Calculated properties

r2SCAN meta-GGA predicts that ScTiCo4 (F-43m, cubic) has a volumetric mass density of 7.332 g cm⁻³, a ⟨d_NN⟩ of 2.495 Å, a lattice parameter a of 6.677 Å and an average nearest-neighbor distance at the 6-coordinate Co site of 2.361 Å.

r2SCAN meta-GGA gives Al3B2As5 (R3m, rhombohedral) a volumetric mass density of 4.114 g cm⁻³, a ⟨d_NN⟩ of 2.234 Å, a lattice parameter a of 3.766 Å, a lattice parameter c of 47.04 Å and an average distance from the As site to its first coordination shell of 2.304 Å.

r2SCAN meta-GGA gives InGaAl3Sb5 (Imm2, orthorhombic) a volumetric mass density of 4.772 g cm⁻³, a ⟨d_NN⟩ of 2.690 Å, a lattice parameter a of 4.421 Å, a b lattice parameter of 4.421 Å, a lattice parameter c of 31.13 Å and an average nearest-neighbor distance at the 4-coordinate Sb site of 2.704 Å.

r2SCAN meta-GGA gives OsGe (P213) a volumetric mass density of 14.80 g cm⁻³, a ⟨d_NN⟩ of 2.435 Å, a lattice parameter a of 4.904 Å and an average nearest-neighbor distance at the 13-coordinate Os site of 2.809 Å.